DFT results

Formula & Space group & Functional & Heat of formation [eV per atom] \\
\hline
WNaSi$_2$ & P4/nmm, tetragonal & DFT (r2SCAN) & -0.2 \\